- low-density amorphous InGaZnO₄ (5.53 g/cm³), In atom (bonded to 5 O at 2.06 to 2.25 Å), defect-free, melt-quenched sample 7: r2SCAN with semicore states (remark: such values missed their lab check, which had only other elements; a learned potential made the glass) ¹¹⁵In NMR quadrupolar coupling parameter C_Q 154 MHz
- amorphous 5:1:6 indium-gallium-zinc oxide, In atom (bonded to 6 O; to 5 O without the defect; 3.76 Å from the defect) at an O vacancy (charge 0; the missing O was bonded to 1 In, 1 Ga and 1 Zn; nearest metals Ga at 1.5 Å, Zn at 1.7 Å, In at 2.4 Å, Zn at 3.2 Å and In at 3.7 Å): r2SCAN (remark: such values missed their lab check, which had only other elements; a learned potential made the glass) ¹¹⁵In NMR quadrupolar coupling parameter C_Q 306 MHz, EFG tensor asymmetry 0.75
- amorphous In-Ga mixed oxide with a molar In-to-Ga ratio of 2:1, In atom (bonded to 6 O; 3.86 Å from the defect) at an O vacancy holding one H (charge +1; as H on metal; the missing O was bonded to 2 In and 1 Ga; nearest metals In at 1.9 Å, In at 2.1 Å, Ga at 2.6 Å, Ga at 3.1 Å and Ga at 3.3 Å): HSE06 on r2SCAN geometries (remark: such values missed their lab check, which had only other elements; a learned potential made the glass; the sign means little, as η is near 1) ¹¹⁵In NMR quadrupolar coupling parameter C_Q -81 MHz
- amorphous-phase In₂O₃, In atom (bonded to 5 O; 3.79 Å from the defect) at interstitial H (charge -1; as H on metal; nearest metals In at 1.9 Å, In at 1.9 Å, In at 2.6 Å, In at 2.6 Å and In at 3.8 Å): r2SCAN (remark: such values missed their lab check, which had only other elements; a learned potential made the glass; usually not the lowest form at this charge) ¹¹⁵In NMR quadrupolar coupling parameter C_Q -356 MHz, EFG tensor asymmetry 0.57
- amorphous In-Ga mixed oxide with a molar In-to-Ga ratio of 3:1, In atom (bonded to 6 O; 3.84 Å from the defect) at interstitial H (charge -1; as H on metal; nearest metals Ga at 1.5 Å, In at 2.3 Å, In at 2.5 Å, In at 3.3 Å and Ga at 3.4 Å): HSE06 on r2SCAN geometries (remark: such values missed their lab check, which had only other elements; a learned potential made the glass; usually not the lowest form at this charge; includes a lasting rearrangement of the glass) ¹¹⁵In NMR quadrupolar coupling parameter C_Q -137 MHz
- amorphous In-Ga-Zn oxide (In:Ga:Zn = 4:2:3), In atom (bonded to 5 O; 3.12 Å from the defect) at interstitial H (charge +1; as a hydroxyl; nearest metals Zn at 2.3 Å, In at 2.4 Å, Ga at 2.5 Å, Zn at 2.7 Å and In at 3.0 Å): HSE06 on r2SCAN geometries (remark: such values missed their lab check, which had only other elements; a learned potential made the glass; includes a lasting rearrangement of the glass) ¹¹⁵In NMR quadrupolar coupling parameter C_Q 139 MHz
- amorphous In-Ga-Zn oxide (In:Ga:Zn = 10:1:1), In atom (bonded to 5 O; 2.64 Å from the defect) at an O vacancy (charge +2; the missing O was bonded to 4 In; nearest metals In at 2.2 Å, In at 2.5 Å, In at 2.6 Å, In at 2.6 Å and In at 3.7 Å): HSE06 on r2SCAN geometries (remark: such values missed their lab check, which had only other elements; a learned potential made the glass; the sign means little, as η is near 1) ¹¹⁵In NMR quadrupolar coupling parameter C_Q -254 MHz
- amorphous 3:1:2 indium-gallium-zinc oxide, In atom (bonded to 5 O; 2.77 Å from the defect) at interstitial H (charge +1; as a hydroxyl; nearest metals Ga at 2.7 Å, In at 2.8 Å, In at 2.8 Å, In at 2.8 Å and Zn at 2.9 Å): LAK on r2SCAN geometries (remark: such values missed their lab check, which had only other elements; a learned potential made the glass; includes a lasting rearrangement of the glass) ¹¹⁵In NMR quadrupolar coupling parameter C_Q 141 MHz